Calculated properties

Crystal; System; Method; Remark; Quadrupole coupling C_Q of ¹⁷O [MHz]; Field-gradient asymmetry η
amorphous InGaZnO4 of low density (4.75 g/cm³); "O atom (bonded to 2 In and 1 Ga; 3.85 Å from the defect) at an O vacancy (charge +2; the missing O was bonded to 2 In and 1 Zn; nearest metals In at 2.5 Å, Zn at 2.6 Å, In at 2.7 Å, Ga at 3.3 Å and Ga at 3.6 Å)"; r2SCAN meta-GGA; "such values missed their lab check; a learned potential made the glass; the structure isn't a minimum in HSE06; includes a lasting rearrangement of the glass"; 4.14; 0.54